Computed values

Task: estimate the r2SCAN+rVV10 result for orthorhombic C7H11LaN10O6 (I2_12_12_1, no. 24).
Answer: theoretical smallest direct gap 3.87 eV

Q: What does HSE give for MgInAlSe4 (I-4)?
A: The theoretical smallest direct gap is 2.90 eV and the theoretical band gap including spin-orbit coupling is 2.81 eV.

Q: What does HSE give for monoclinic ZrAsO4 (Cm, no. 8)?
A: The theoretical smallest direct gap is 5.57 eV and the theoretical band gap including spin-orbit coupling is 5.34 eV.

Task: estimate the HSE result for Cs2KScAt6 (Fm-3m).
Answer: theoretical smallest direct gap 3.11 eV, theoretical band gap including spin-orbit coupling 2.56 eV and theoretical smallest same-k valence-to-conduction gap with SOC 2.57 eV

Task: estimate the HSE result for monoclinic LaSb3Te6 (P2_1/m, no. 11).
Answer: theoretical smallest direct gap 0.90 eV, theoretical band gap including spin-orbit coupling 0.63 eV and theoretical smallest same-k valence-to-conduction gap with SOC 0.76 eV

Q: What does HSE give for monoclinic ZnP4O11 (P2_1/c, no. 14)?
A: The theoretical smallest direct gap is 7.10 eV and the theoretical band gap including spin-orbit coupling is 7.03 eV.

Q: What does HSE give for tetragonal FeNaI4 (I-4, no. 82)?
A: The theoretical smallest direct gap is 2.43 eV and the theoretical band gap including spin-orbit coupling is 2.26 eV.

Task: estimate the HSE result for orthorhombic Ni2FeO5B (Pbam, no. 55).
Answer: theoretical smallest direct gap 2.83 eV